When the surface reaction CCHCHCHCH(C)O(ads) + O(ads) → CCHCCHCH(C)O(ads) + OH(ads) on Ru(10-15) is calculated with rev-vdW-DF2 (remark: a much lower path may exist), the C-H separation at the saddle point for the dissociating bond is 1.34 angstrom, the H-O bond length in the transition state (forming bond) is 1.36 angstrom, the ν‡ (magnitude of the imaginary frequency, fixed slab) is 1433 cm⁻¹, the Bader charge on the adsorbate in the transition state (net) is -2.35 e and the zero-point energy correction to the forward activation energy is -0.17 eV.